First-principles data

HSE06+D3 predicts that orthorhombic Cd1 Cs1 Te3 Tm1 in #63 (remark: 4f levels left out) has a theoretical E_gap of 2.06 eV. Experiment gives it a band gap of 2.01 eV (orthorhombic).